Relaxed structures from a DFT study of interstitial O near the interface of Si4O5N2 on Si(001)

They can include metastable forms and reference structures, such as a clean host or a free molecule. Learned potentials proposed many of the starting structures, and made any amorphous part.

A periodic cell (H6N22O55Si154, charge -2), relaxed in r2SCAN:
237
Lattice="11.5491 0 0 0 11.5491 0 -0.5436 -0.5228 28.8671" pbc="T T T"
O 10.905 7.278 0.156
O 0.392 11.321 0.277
O 3.303 11.292 0.302
Si 10.297 11.391 0.489
Si 9.294 3.822 0.561
O 5.152 6.005 0.585
Si 4.571 7.514 0.648
Si 4.944 11.232 0.623
Si 2.199 3.542 0.651
Si 5.198 3.267 0.823
Si 9.462 7.427 1.005
Si 2.272 7.562 1.016
Si 1.844 11.324 1.101
Si 9.551 1.758 1.787
O 5.565 8.057 1.817
Si 5.471 5.216 2.036
Si 1.792 5.497 2.02
Si 9.546 9.561 1.956
Si 5.482 1.435 2.121
Si 1.838 1.797 2.209
Si 9.371 5.489 2.221
Si 5.534 9.644 2.284
Si 1.815 9.403 2.37
Si 7.58 1.686 3.251
Si 11.348 1.816 3.374
Si 11.399 5.518 3.419
Si 7.387 5.574 3.418
Si 7.613 9.629 3.392
Si 3.647 5.53 3.504
Si 11.335 9.432 3.504
Si 3.692 1.689 3.617
Si 3.685 9.54 3.733
Si 7.494 3.607 4.725
Si 7.495 7.582 4.701
Si 11.372 3.639 4.827
Si 11.352 7.467 4.785
Si 11.359 11.429 4.773
Si 7.578 11.459 4.823
Si 3.694 3.646 4.905
Si 3.695 7.486 4.868
Si 3.641 11.42 5.05
Si 9.423 3.635 6.14
Si 9.415 7.501 6.116
Si 1.728 3.612 6.209
Si 5.641 3.62 6.205
Si 1.72 7.503 6.165
Si 5.636 7.529 6.182
Si 1.661 11.414 6.248
Si 5.654 11.395 6.233
Si 9.478 11.423 6.192
Si 1.704 5.566 7.51
Si 5.646 5.58 7.521
Si 9.442 5.572 7.483
Si 1.698 9.448 7.513
Si 9.453 9.45 7.489
Si 1.74 1.742 7.641
Si 5.626 1.732 7.616
Si 9.438 1.758 7.6
Si 5.615 9.448 7.563
Si 3.647 5.528 8.816
Si 7.568 5.537 8.872
Si 11.349 5.603 8.909
Si 3.618 9.473 8.856
Si 7.567 9.46 8.893
Si 11.357 9.47 8.899
Si 3.7 1.701 8.975
Si 7.518 1.711 8.995
Si 11.365 1.752 8.972
Si 3.572 7.476 10.096
Si 7.597 7.478 10.156
Si -0.164 -0.186 10.333
Si -0.183 3.682 10.297
Si 3.695 3.665 10.266
Si 7.491 3.669 10.288
Si -0.177 7.568 10.263
Si 3.709 11.327 10.341
Si 7.505 11.332 10.363
Si 5.557 7.648 11.27
Si 1.77 3.647 11.631
Si 9.419 3.637 11.617
Si 1.759 7.543 11.628
Si 9.453 7.595 11.614
O 5.574 9.229 11.639
Si 1.784 -0.184 11.699
Si 9.457 -0.164 11.691
Si 5.582 3.783 11.67
Si 5.594 10.948 11.726
Si 9.466 5.614 12.841
Si 5.523 5.874 12.803
Si 5.545 1.692 12.878
Si 1.754 5.585 12.955
Si 1.752 1.756 13.07
Si 9.415 1.762 13.069
Si 1.853 9.443 13.085
Si 9.459 9.484 13.083
Si 7.491 5.825 14.03
Si 5.635 10.627 14.055
Si -0.219 5.446 14.245
Si 7.415 1.717 14.346
Si 3.698 5.734 14.299
Si -0.193 1.706 14.434
Si 3.716 1.847 14.396
Si -0.122 9.425 14.378
Si 3.669 9.502 14.644
Si 7.673 9.698 14.647
Si 7.315 3.871 15.249
Si -0.127 7.377 15.524
Si 7.527 7.583 15.6
Si 3.609 3.841 15.715
Si -0.204 -0.235 15.813
Si -0.267 3.614 15.829
Si 3.703 -0.018 15.85
Si 3.707 7.499 15.905
Si 7.658 0.056 16.113
Si 9.054 3.878 16.731
Si 5.621 4.469 16.781
Si 9.477 7.098 16.762
Si 5.769 6.821 16.944
Si 1.67 6.88 16.941
Si 1.693 0.274 17.046
H 1.518 1.759 17.117
Si 1.703 4.382 17.062
Si 5.574 0.007 17.303
N 9.292 5.441 17.411
Si 9.67 0.024 17.506
O 8.301 2.809 17.804
O 1.349 7.848 18.25
O 5.363 10.154 18.224
O 6.034 3.99 18.346
N 9.763 7.655 18.413
N 5.649 1.381 18.465
O 6.268 6.992 18.515
O 9.506 10.281 18.502
O 10.263 1.164 18.577
Si 6.894 2.639 18.617
O 1.99 3.736 18.568
Si 9.7 6.026 18.936
Si 1.83 -0.016 19.359
Si 9.389 8.962 19.415
O 11.13 5.468 19.467
Si 4.42 9.974 19.55
N 3.548 -0.073 19.641
O 3.407 8.698 19.568
Si 1.798 8.402 19.689
Si 4.538 1.346 19.805
Si 7.136 7.084 19.875
N 1.053 1.526 20.013
Si 1.928 3.069 20.045
N 7.799 8.687 20.015
Si 10.881 1.355 20.07
O 7.398 2.358 20.131
N 8.484 5.942 20.122
N 1.18 10.015 20.065
N 3.49 2.559 20.598
O 1.351 7.134 20.702
O 7.555 -0.28 20.823
Si 0.447 5.73 20.816
O 10.362 9.043 20.776
O 5.403 9.724 20.819
O 10.148 2.534 20.925
H 6.159 6.858 20.943
O 10.612 0.027 20.955
O 1.334 4.334 20.992
Si 7.008 9.763 21.063
Si 7.04 1.209 21.24
Si -0.109 10.211 21.181
N 5.363 1.172 21.37
Si 9.009 5.659 21.72
N 10.743 5.879 22.031
H 2.889 0.547 22.104
Si 3.873 1.631 22.082
O 8.612 4.179 22.242
Si 9.239 2.693 22.273
O 7.987 1.671 22.472
O 8.104 6.704 22.569
O 7.304 9.282 22.605
O 0.533 10.36 22.683
Si 7.225 7.827 23.31
O 5.637 7.427 23.366
O 10.158 2.467 23.579
O 3.941 2.059 23.663
H 1.284 4.763 23.707
Si 10.955 6.16 23.713
O 10.799 7.745 24.073
Si 1 10.891 24.161
H 7.069 4.393 24.316
N 0.856 5.457 24.306
O 3.22 8.085 24.334
O 2.507 -0.067 24.377
O 9.65 5.536 24.47
O 0.045 0.557 24.627
Si 4.702 7.508 24.682
Si 3.575 1.041 24.916
Si 10.477 1.672 24.941
N 7.828 7.752 24.918
N 0.873 9.488 25.135
N 7.105 4.952 25.157
Si 8.378 6.089 25.311
Si 10.901 8.755 25.342
O 4.905 0.263 25.42
O 4.594 6.02 25.363
O 9.782 9.915 25.418
Si 2.19 8.5 25.541
O 9.198 0.921 25.599
N 5.37 8.611 25.819
O 10.995 2.779 25.985
Si 1.344 5.544 25.959
Si 7.051 8.825 26.034
N 7.264 10.547 26.016
O 3.024 1.945 26.141
Si 5.729 5.138 26.157
O 1.804 7.074 26.212
Si 8.892 11.011 26.232
O 2.475 4.468 26.39
O 2.956 9.376 26.65
Si 5.923 -0.091 26.651
O 10.871 7.915 26.72
N 5.094 3.666 26.784
N 8.861 6.155 26.937
Si 3.4 3.283 27.014
N -0.002 5.254 26.999
Si 4.447 9.089 27.173
O 6.482 1.289 27.293
Si -0.395 3.614 27.35
O 6.288 6.028 27.406
Si 10.451 6.507 27.42
O 7.443 8.375 27.552
O 9.222 10.992 27.821
Si 6.076 2.745 27.921
Si 7.619 6.788 27.948
N 5.099 10.523 27.877
O 0.731 2.83 28.188
O 4.359 7.866 28.207
O 9.895 3.595 28.326
O 7.439 3.436 28.447
H 1.213 7.275 28.524
N 3.194 2.978 28.724

A periodic cell (H6N22O55Si154), relaxed in r2SCAN:
237
Lattice="11.5491 0 0 0 11.5491 0 -0.5436 -0.5228 28.8671" pbc="T T T"
O 10.901 7.294 0.167
O 0.378 11.344 0.287
O 3.283 11.318 0.305
Si 10.284 11.418 0.488
Si 2.181 3.557 0.645
Si 9.285 3.844 0.565
O 5.129 6.019 0.581
Si 4.553 7.53 0.641
Si 4.925 11.246 0.612
Si 5.178 3.28 0.815
Si 9.453 7.446 1.002
Si 2.253 7.585 1.004
Si 1.828 11.347 1.106
Si 9.543 1.787 1.8
O 5.53 8.066 1.831
Si 9.529 9.581 1.95
Si 5.449 5.23 2.026
Si 1.771 5.523 2.011
Si 5.452 1.452 2.115
Si 1.816 1.823 2.216
Si 9.356 5.513 2.226
Si 5.508 9.659 2.274
Si 1.797 9.42 2.367
Si 7.546 1.724 3.225
Si 11.336 1.856 3.402
Si 7.361 5.6 3.404
Si 11.383 5.554 3.421
Si 7.589 9.654 3.373
Si 3.626 5.554 3.495
Si 11.316 9.455 3.502
Si 3.67 1.718 3.618
Si 3.665 9.561 3.73
Si 7.461 3.636 4.709
Si 7.458 7.607 4.683
Si 7.532 -0.048 4.78
Si 11.326 7.496 4.8
Si 11.339 11.446 4.774
Si 3.67 3.678 4.903
Si 11.357 3.698 4.854
Si 3.669 7.507 4.862
Si 3.609 11.444 5.04
Si 9.42 -0.07 6.138
Si 9.376 3.681 6.133
Si 9.363 7.53 6.104
Si 1.725 3.677 6.237
Si 5.615 3.659 6.2
Si 1.707 7.528 6.176
Si 5.608 7.551 6.176
Si 5.623 11.423 6.209
Si 1.643 11.425 6.254
Si 9.334 9.517 7.414
Si 5.611 5.612 7.534
Si 9.356 5.61 7.491
Si 1.663 9.458 7.536
Si 5.559 9.479 7.542
Si 1.711 1.772 7.614
Si 5.609 1.759 7.587
Si 9.442 1.791 7.569
Si 1.717 5.629 7.575
Si 11.225 9.536 8.776
Si 3.67 1.741 8.923
Si 7.522 1.754 8.938
Si 3.676 5.621 8.92
Si 7.492 5.615 8.932
Si 11.285 5.595 8.863
Si 3.605 9.48 8.89
Si 7.484 9.493 8.891
Si 11.36 1.764 8.969
Si 11.03 7.615 10.049
Si 3.659 -0.177 10.293
Si 7.517 -0.166 10.316
Si -0.182 3.697 10.292
Si 3.684 3.666 10.263
Si 7.515 3.676 10.273
Si 3.728 7.576 10.269
Si 7.449 7.575 10.251
Si -0.181 11.352 10.307
O 0.695 7.89 11.088
Si 9.434 3.636 11.616
Si 1.776 3.656 11.639
Si 5.599 3.682 11.634
Si 9.323 7.594 11.6
Si 5.595 7.659 11.641
Si 1.776 -0.209 11.702
Si 5.57 -0.163 11.671
Si 9.455 -0.163 11.676
Si 2.057 7.574 11.899
Si 9.509 5.613 12.826
Si 5.574 5.685 12.868
Si 5.576 1.757 13.025
Si 1.839 5.536 13.038
Si 1.752 1.741 13.054
Si 9.454 1.752 13.055
Si 5.659 9.533 13.137
Si 9.485 9.479 13.054
Si 1.956 9.51 13.22
Si 7.559 5.762 14.056
Si -0.182 5.445 14.248
Si -0.171 1.702 14.444
Si 7.497 1.722 14.389
Si 3.688 1.815 14.444
Si 3.768 5.649 14.373
Si -0.1 9.402 14.388
Si 7.612 9.623 14.523
Si 3.822 9.506 14.64
Si 7.357 3.851 15.307
Si -0.097 7.362 15.538
Si 7.556 7.543 15.596
Si -0.159 -0.254 15.807
Si -0.241 3.613 15.834
Si 3.656 3.787 15.796
Si 3.785 -0.053 15.879
Si 3.774 7.475 15.914
Si 7.652 -0.013 16.068
Si 9.099 3.854 16.766
Si 5.662 4.435 16.837
Si 9.512 7.083 16.783
Si 1.71 6.881 16.945
Si 1.764 0.176 17.042
Si 5.812 6.789 16.965
H 1.718 1.675 17.051
Si 1.728 4.371 17.078
Si 5.623 -0.02 17.349
N 9.315 5.428 17.421
Si 9.712 -0.043 17.481
O 8.346 2.762 17.813
O 1.385 7.845 18.246
O 5.397 10.123 18.233
O 6.094 3.965 18.387
N 9.79 7.636 18.423
O 10.282 1.115 18.532
N 5.696 1.356 18.471
O 6.311 6.979 18.52
O 9.489 10.237 18.472
Si 6.947 2.607 18.647
O 1.992 3.711 18.568
Si 9.722 6.008 18.957
Si 1.868 -0.05 19.38
Si 9.403 8.937 19.431
O 11.155 5.446 19.469
N 3.586 -0.096 19.631
O 3.434 8.674 19.569
Si 4.45 9.945 19.567
Si 1.826 8.377 19.702
Si 4.568 1.328 19.818
Si 7.158 7.061 19.9
Si 10.89 1.324 20.042
N 1.068 1.488 19.972
Si 1.942 3.041 20.049
N 7.818 8.664 20.029
N 8.503 5.921 20.131
N 1.207 9.993 20.072
O 7.444 2.323 20.151
N 3.506 2.531 20.589
O 1.375 7.104 20.696
O 7.575 -0.304 20.827
Si 0.461 5.704 20.831
O 10.39 9.024 20.771
O 5.428 9.703 20.832
O 10.616 -0.005 20.913
O 10.165 2.504 20.894
H 6.16 6.831 20.945
O 1.342 4.297 20.991
Si 7.033 9.742 21.085
Si -0.09 10.197 21.19
Si 7.072 1.182 21.266
N 5.39 1.166 21.374
Si 9.025 5.641 21.738
N 10.758 5.869 22.037
H 2.922 0.524 22.1
Si 3.896 1.618 22.093
O 8.637 4.151 22.231
Si 9.275 2.671 22.266
O 8.028 1.642 22.485
O 8.104 6.688 22.565
O 7.331 9.267 22.619
O 0.541 10.381 22.682
Si 7.233 7.81 23.324
O 5.643 7.427 23.365
O 10.212 2.453 23.555
O 3.949 2.059 23.663
Si 10.961 6.162 23.726
H 1.24 4.712 23.75
O 10.799 7.747 24.076
Si 1.009 10.895 24.174
H 7.076 4.373 24.337
N 0.861 5.463 24.313
O 3.223 8.088 24.332
O 2.518 -0.066 24.372
O 9.647 5.533 24.464
O 0.061 0.559 24.652
Si 4.705 7.51 24.682
Si 3.579 1.043 24.923
Si 10.488 1.676 24.941
N 7.834 7.744 24.927
N 0.875 9.487 25.131
N 7.107 4.947 25.168
Si 8.382 6.081 25.322
Si 10.901 8.759 25.346
O 4.913 0.274 25.422
O 4.597 6.024 25.365
O 9.785 9.921 25.425
Si 2.194 8.503 25.539
O 9.199 0.929 25.58
N 5.375 8.617 25.817
O 10.98 2.799 25.98
Si 1.344 5.553 25.968
Si 7.055 8.83 26.035
N 7.266 10.553 26.018
O 3.02 1.949 26.14
Si 5.727 5.142 26.161
O 1.805 7.081 26.217
Si 8.892 11.024 26.228
O 2.471 4.472 26.391
O 2.957 9.384 26.646
Si 5.928 -0.082 26.654
O 10.87 7.921 26.725
N 5.089 3.67 26.788
N 8.863 6.154 26.948
Si 3.394 3.289 27.011
N 0 5.263 27.013
Si 4.449 9.099 27.166
O 6.486 1.296 27.303
Si -0.407 3.625 27.351
O 6.284 6.033 27.412
Si 10.451 6.516 27.429
O 7.445 8.382 27.554
O 9.214 11.027 27.822
Si 6.069 2.751 27.923
Si 7.615 6.794 27.947
N 5.093 10.536 27.878
O 0.709 2.827 28.192
O 4.362 7.883 28.211
O 9.882 3.612 28.33
O 7.422 3.449 28.469
H 1.19 7.311 28.517
N 3.175 2.992 28.723

A periodic cell (H6N22O55Si154), relaxed in r2SCAN:
237
Lattice="11.5491 0 0 0 11.5491 0 -0.5436 -0.5228 28.8671" pbc="T T T"
O 10.894 7.294 0.168
O 3.288 11.325 0.316
O 0.377 11.352 0.295
Si 10.281 11.42 0.489
Si 2.19 3.555 0.646
Si 9.275 3.843 0.555
O 5.139 6.022 0.584
Si 4.559 7.532 0.646
Si 4.931 11.25 0.619
Si 5.194 3.28 0.818
Si 9.442 7.449 0.998
Si 2.258 7.586 1.006
Si 1.829 11.351 1.112
Si 9.533 1.79 1.796
O 5.537 8.07 1.834
Si 9.522 9.582 1.945
Si 5.455 5.233 2.03
Si 1.774 5.522 2.009
Si 5.468 1.455 2.13
Si 1.818 1.827 2.224
Si 9.331 5.512 2.207
Si 5.512 9.662 2.281
Si 1.796 9.42 2.368
Si 7.562 1.72 3.26
Si 11.324 1.863 3.391
Si 11.358 5.549 3.38
Si 7.36 5.606 3.418
Si 7.593 9.655 3.385
Si 3.633 5.556 3.495
Si 11.308 9.451 3.492
Si 3.677 1.724 3.623
Si 3.665 9.563 3.732
Si 7.471 3.649 4.733
Si 7.466 7.613 4.702
Si 7.555 -0.065 4.816
Si 11.339 3.715 4.828
Si 11.297 7.475 4.761
Si 11.322 11.45 4.755
Si 3.685 3.685 4.911
Si 3.677 7.508 4.863
Si 3.615 11.447 5.043
Si 1.672 7.485 6.11
Si 9.376 7.533 6.128
Si 9.45 -0.105 6.188
Si 1.706 3.703 6.192
Si 5.628 3.667 6.226
Si 9.391 3.705 6.156
Si 5.616 7.566 6.192
Si 1.622 11.434 6.215
Si 5.629 11.427 6.22
Si 1.585 9.419 7.413
Si 1.656 1.806 7.545
Si 9.401 5.634 7.537
Si 9.39 9.48 7.509
Si 5.603 1.757 7.607
Si 9.424 1.798 7.565
Si 1.727 5.628 7.565
Si 5.636 5.631 7.554
Si 5.566 9.496 7.566
Si 3.489 9.431 8.722
Si 3.596 1.805 8.844
Si 11.341 1.79 8.946
Si 3.687 5.649 8.916
Si 11.342 5.636 8.918
Si 7.502 9.514 8.938
Si 11.317 9.478 8.884
Si 7.525 1.761 8.966
Si 7.522 5.643 8.954
Si 3.383 11.354 10.029
Si 3.648 7.63 10.24
Si -0.14 -0.16 10.287
Si -0.177 3.701 10.29
Si 3.672 3.683 10.251
Si 7.524 3.694 10.282
Si -0.176 7.591 10.268
Si 7.531 7.596 10.291
Si 7.697 -0.141 10.364
O 4.822 11.04 10.71
Si 1.771 3.67 11.634
Si 5.595 3.695 11.624
Si 9.444 3.651 11.623
Si 1.75 7.566 11.649
Si 9.471 7.613 11.635
Si 5.584 7.701 11.616
Si 1.75 -0.16 11.684
Si 9.577 -0.152 11.712
Si 5.91 -0.177 11.867
Si 9.494 5.62 12.85
Si 5.534 5.716 12.838
Si 1.763 5.597 12.965
Si 1.768 1.766 13.054
Si 5.598 1.798 13.06
Si 9.483 1.773 13.07
Si 1.85 9.468 13.072
Si 9.505 9.49 13.096
Si 5.731 9.488 13.232
Si 7.522 5.778 14.038
Si -0.199 5.442 14.26
Si 3.702 5.681 14.315
Si 7.527 1.736 14.412
Si 3.691 1.815 14.449
Si -0.093 9.417 14.413
Si -0.147 1.718 14.455
Si 3.756 9.47 14.544
Si 7.655 9.594 14.597
Si 7.365 3.872 15.305
Si -0.086 7.363 15.544
Si 7.585 7.515 15.627
Si -0.154 -0.235 15.818
Si 3.757 -0.094 15.835
Si -0.234 3.616 15.85
Si 3.628 3.813 15.755
Si 3.757 7.478 15.886
Si 7.657 -0.012 16.087
Si 9.099 3.855 16.769
Si 5.646 4.443 16.808
Si 9.534 7.064 16.799
Si 1.769 0.178 17.046
Si 5.805 6.797 16.959
Si 1.715 6.877 16.952
H 1.753 1.677 17.064
Si 1.728 4.376 17.086
Si 5.604 -0.043 17.328
N 9.337 5.414 17.441
Si 9.711 -0.042 17.49
O 8.324 2.756 17.793
O 5.379 10.107 18.222
O 1.387 7.838 18.253
N 5.672 1.341 18.448
O 6.06 3.951 18.356
N 9.805 7.625 18.437
O 10.271 1.119 18.54
O 6.295 6.968 18.522
O 9.507 10.229 18.473
Si 6.922 2.598 18.621
O 2.002 3.711 18.572
Si 9.73 5.999 18.974
Si 1.863 -0.057 19.381
Si 9.409 8.931 19.434
O 11.16 5.433 19.484
N 3.579 -0.107 19.631
O 3.43 8.664 19.581
Si 4.444 9.934 19.566
Si 1.822 8.37 19.711
Si 4.56 1.316 19.81
Si 7.154 7.056 19.896
Si 10.887 1.324 20.047
N 1.065 1.486 19.971
N 7.817 8.66 20.018
O 7.423 2.319 20.126
Si 1.943 3.037 20.05
N 8.5 5.917 20.136
N 1.201 9.988 20.077
N 3.505 2.521 20.587
O 1.373 7.099 20.706
O 7.577 -0.306 20.81
Si 0.464 5.696 20.844
O 10.384 9.024 20.782
O 5.43 9.699 20.824
O 10.614 -0.005 20.917
O 10.162 2.506 20.896
H 6.161 6.833 20.946
O 1.347 4.29 21
Si 7.035 9.739 21.075
Si 7.068 1.178 21.248
Si -0.094 10.196 21.196
N 5.388 1.153 21.363
Si 9.021 5.639 21.744
N 10.756 5.864 22.044
H 2.923 0.514 22.1
Si 3.898 1.608 22.089
O 8.631 4.149 22.234
Si 9.27 2.67 22.266
O 8.022 1.641 22.467
O 8.1 6.687 22.568
O 7.335 9.267 22.609
O 0.536 10.382 22.688
Si 7.231 7.814 23.322
O 5.639 7.436 23.363
O 10.203 2.449 23.557
O 3.953 2.053 23.657
Si 10.96 6.16 23.732
H 1.23 4.7 23.761
O 10.801 7.745 24.081
Si 1.004 10.897 24.179
H 7.073 4.376 24.332
N 0.86 5.46 24.318
O 3.219 8.095 24.334
O 2.514 -0.064 24.373
O 9.644 5.532 24.466
O 0.059 0.563 24.657
Si 4.701 7.515 24.681
Si 3.578 1.043 24.921
Si 10.483 1.677 24.945
N 7.831 7.747 24.925
N 0.872 9.49 25.137
N 7.103 4.95 25.163
Si 8.378 6.083 25.32
O 4.908 0.27 25.423
O 4.592 6.027 25.359
Si 10.899 8.76 25.35
O 9.782 9.921 25.424
Si 2.192 8.506 25.544
O 9.194 0.929 25.582
N 5.371 8.619 25.819
O 10.973 2.801 25.985
Si 1.343 5.554 25.974
Si 7.052 8.832 26.033
N 7.263 10.554 26.016
O 3.018 1.953 26.136
Si 5.723 5.144 26.156
O 1.803 7.083 26.218
Si 8.89 11.023 26.229
O 2.471 4.476 26.401
Si 5.925 -0.083 26.653
O 10.867 7.922 26.729
O 2.955 9.385 26.653
N 5.087 3.671 26.783
N 8.859 6.154 26.946
Si 3.394 3.289 27.013
N -0.002 5.265 27.017
Si 4.448 9.101 27.171
O 6.483 1.296 27.297
Si -0.403 3.625 27.355
O 6.279 6.037 27.405
Si 10.446 6.516 27.431
O 7.443 8.384 27.552
O 9.216 11.025 27.821
Si 6.072 2.753 27.913
Si 7.61 6.796 27.943
N 5.093 10.537 27.881
O 0.724 2.83 28.185
O 4.365 7.885 28.215
O 9.898 3.608 28.348
O 7.432 3.452 28.433
H 1.194 7.31 28.519
N 3.186 2.985 28.727

A periodic cell (H6N22O55Si154), relaxed in HSE06:
237
Lattice="11.5491 0 0 0 11.5491 0 -0.5436 -0.5228 28.8671" pbc="T T T"
O 10.913 7.267 0.156
O 0.391 11.323 0.313
O 3.303 11.288 0.331
Si 10.3 11.394 0.51
Si 9.3 3.814 0.565
O 5.158 6.011 0.606
Si 4.942 11.228 0.627
Si 2.199 3.548 0.659
Si 4.576 7.518 0.668
Si 5.184 3.275 0.825
Si 9.472 7.424 0.994
Si 2.277 7.557 1.03
Si 1.845 11.323 1.121
Si 9.564 1.763 1.812
O 5.554 8.053 1.853
Si 5.47 5.219 2.046
Si 1.799 5.5 2.04
Si 9.555 9.551 1.963
Si 5.48 1.44 2.126
Si 1.846 1.8 2.22
Si 9.381 5.492 2.222
Si 5.534 9.643 2.294
Si 1.818 9.396 2.381
Si 7.583 1.69 3.253
Si 11.362 1.822 3.394
Si 11.403 5.53 3.428
Si 7.395 5.575 3.418
Si 7.62 9.624 3.39
Si 3.651 5.537 3.516
Si 11.34 9.421 3.512
Si 3.697 1.694 3.625
Si 3.687 9.541 3.742
Si 7.5 3.613 4.724
Si 7.502 7.581 4.703
Si 11.386 3.657 4.835
Si 11.358 7.469 4.813
Si 11.366 11.416 4.77
Si 7.584 11.457 4.813
Si 3.699 3.652 4.91
Si 3.698 7.489 4.878
Si 3.64 11.422 5.051
Si 9.431 3.646 6.134
Si 9.41 7.501 6.133
Si 1.74 3.642 6.221
Si 5.646 3.629 6.202
Si 1.736 7.506 6.189
Si 5.644 7.525 6.181
Si 1.661 11.404 6.245
Si 5.659 11.396 6.214
Si 9.484 11.41 6.18
Si 5.652 5.583 7.528
Si 9.454 5.57 7.495
Si 1.707 9.452 7.535
Si 5.619 9.453 7.544
Si 9.446 9.453 7.505
Si 1.718 1.747 7.604
Si 5.628 1.731 7.59
Si 9.461 1.754 7.56
Si 1.734 5.584 7.557
Si 3.674 1.709 8.909
Si 7.545 1.702 8.932
Si 7.572 5.532 8.872
Si 3.688 5.569 8.875
Si 11.357 5.615 8.926
Si 3.651 9.473 8.864
Si 7.537 9.451 8.9
Si 11.355 9.47 8.905
Si 11.364 1.759 8.956
Si 3.68 3.631 10.247
Si 3.621 7.535 10.187
Si 7.587 7.475 10.164
Si -0.177 -0.175 10.314
Si 7.537 3.625 10.255
Si -0.174 3.68 10.289
Si -0.181 7.581 10.283
Si 7.525 11.347 10.331
Si 3.658 11.353 10.295
Si 5.605 7.324 11.379
Si 1.771 3.65 11.63
Si 5.606 3.569 11.596
Si 9.439 3.637 11.613
Si 9.439 7.601 11.627
Si 1.76 -0.173 11.692
Si 9.457 -0.158 11.689
Si 5.564 -0.134 11.676
Si 1.753 7.555 11.655
O 5.854 8.386 12.589
Si 5.524 5.527 12.793
Si 9.47 5.61 12.836
Si 5.568 1.742 13.043
Si 1.748 5.582 12.954
Si 1.743 1.758 13.061
Si 9.445 1.764 13.057
Si 1.814 9.469 13.088
Si 9.425 9.506 13.09
Si 5.634 9.795 13.357
Si 7.486 5.806 14.001
Si -0.221 5.447 14.244
Si 3.699 5.687 14.277
Si -0.186 1.719 14.445
Si 3.666 1.842 14.444
Si 7.492 1.758 14.398
Si -0.154 9.424 14.392
Si 3.665 9.545 14.619
Si 7.614 9.755 14.647
Si 7.334 3.905 15.279
Si -0.128 7.372 15.526
Si 7.515 7.584 15.559
Si 3.611 3.846 15.741
Si -0.198 -0.227 15.81
Si -0.267 3.631 15.835
Si 3.692 -0.021 15.882
Si 3.745 7.489 15.854
Si 7.652 0.084 16.138
Si 9.063 3.888 16.752
Si 5.626 4.477 16.793
Si 9.47 7.101 16.756
Si 5.79 6.826 16.94
Si 1.693 6.89 16.916
H 1.611 1.751 17.045
Si 1.699 0.257 17.053
Si 1.702 4.39 17.065
Si 5.57 0.017 17.34
N 9.29 5.455 17.412
Si 9.687 0.011 17.504
O 8.293 2.799 17.786
O 1.405 7.861 18.218
O 5.362 10.165 18.227
O 6.036 3.991 18.342
N 9.742 7.671 18.392
N 5.636 1.397 18.451
O 6.296 7.014 18.494
O 9.472 10.276 18.47
O 10.261 1.155 18.557
Si 6.894 2.642 18.619
O 1.982 3.732 18.553
Si 9.695 6.049 18.941
Si 1.841 -0.013 19.377
Si 9.379 8.97 19.414
O 11.129 5.498 19.457
N 3.555 -0.063 19.623
O 3.422 8.707 19.567
Si 4.426 9.983 19.565
Si 1.817 8.403 19.677
Si 4.531 1.363 19.81
Si 7.14 7.099 19.879
N 1.05 1.523 19.98
Si 1.921 3.075 20.039
N 7.797 8.703 20.02
N 1.191 10.017 20.046
Si 10.877 1.346 20.063
O 7.398 2.346 20.118
N 8.486 5.963 20.122
N 3.478 2.561 20.591
O 1.358 7.139 20.672
O 10.379 9.045 20.742
O 7.55 -0.273 20.842
Si 0.442 5.744 20.812
O 5.408 9.742 20.823
O 10.621 0.009 20.922
O 10.146 2.509 20.925
H 6.138 6.867 20.923
O 1.32 4.338 20.966
Si 7.01 9.771 21.084
Si 7.037 1.217 21.247
Si -0.094 10.203 21.175
N 5.358 1.194 21.355
Si 9.014 5.674 21.727
N 10.748 5.904 22.026
H 2.893 0.547 22.092
Si 3.871 1.637 22.087
O 8.636 4.183 22.218
Si 9.244 2.694 22.281
O 7.975 1.693 22.47
O 8.086 6.71 22.555
O 7.301 9.279 22.612
O 0.548 10.36 22.666
Si 7.215 7.824 23.319
O 5.63 7.433 23.369
O 10.15 2.455 23.586
O 3.948 2.054 23.661
H 1.249 4.738 23.719
Si 10.954 6.172 23.719
O 10.798 7.75 24.087
Si 1.004 10.886 24.157
H 7.073 4.38 24.334
N 0.847 5.456 24.305
O 3.225 8.08 24.343
O 2.503 -0.054 24.366
O 9.635 5.546 24.444
O 0.035 0.542 24.606
Si 4.705 7.506 24.693
Si 3.578 1.039 24.919
Si 10.478 1.657 24.948
N 7.819 7.749 24.921
N 0.88 9.484 25.128
N 7.11 4.95 25.166
Si 8.377 6.092 25.309
O 4.901 0.254 25.424
O 4.608 6.02 25.372
Si 10.909 8.754 25.358
Si 2.192 8.49 25.545
O 9.784 9.903 25.458
O 9.207 0.908 25.615
N 5.369 8.609 25.833
O 11.011 2.757 25.99
Si 1.34 5.536 25.957
Si 7.049 8.825 26.043
N 7.264 10.546 26.036
O 3.037 1.949 26.14
Si 5.738 5.138 26.166
O 1.8 7.063 26.208
Si 8.893 11.006 26.259
O 2.472 4.462 26.386
Si 5.916 -0.095 26.658
O 10.895 7.906 26.729
O 2.952 9.354 26.665
N 5.097 3.671 26.798
N 8.872 6.161 26.93
Si 3.402 3.288 27.014
N -0.004 5.24 26.998
Si 4.445 9.084 27.184
O 6.462 1.287 27.303
Si -0.401 3.603 27.35
O 6.301 6.021 27.418
Si 10.46 6.501 27.419
O 7.448 8.371 27.556
Si 6.067 2.742 27.931
Si 7.631 6.787 27.94
N 5.09 10.523 27.886
O 9.217 10.999 27.85
O 0.71 2.835 28.22
O 4.369 7.882 28.243
O 9.874 3.579 28.309
O 7.423 3.411 28.495
H 1.217 7.259 28.538
N 3.185 2.988 28.727
